DFT results

With r2SCAN molecular dynamics, we obtain for one impact of a neutral 25 eV H atom on Si3N4 (amorphous, rearranged, with NH2 and NH) (incident along the normal, aimed at a point 0.1 Å from the highest Si atom, on a line that passes 0.60 Å from H 0.7 Å above the top and 0.66 Å from N at the top, slab at 0 K) (remark: not checked against measurements; one trajectory, not a mean; a learned potential made the glass) an outgoing kinetic energy of the scattered hydrogen projectile of 19.74 eV, an energy ratio E1/E0 of the scattered H projectile of 79.0 %, a polar exit angle θf of scattered H, measured from the normal of 41 degrees and an angle between the incoming and outgoing velocity vectors of the reflected hydrogen of 139 degrees.